DFT results

Within B3LYP-D4/C-PCM with 12 explicit outer waters, [MoO(O₂)₃]²⁻(aq) (roughly pentagonal bipyramidal, singlet, ligand bound by 6 O; ligand, in any protonation state: peroxide) is found to have a mean bond length from Mo to the ligand's O of 1.997 Å, a mean bond length from Mo to oxo of 1.697 Å, a number of hydrogen bonds donated to the outer waters of 0.00 and a number of hydrogen bonds accepted from the outer waters of 7.